First-principles data

Compound; Symmetry; Method; Result
Li3BiF6; Fm-3m; HSE06; V/N 10.0 Å3/atom
LiBC₂; Cmcm; r2SCAN; computed band gap 0.90 eV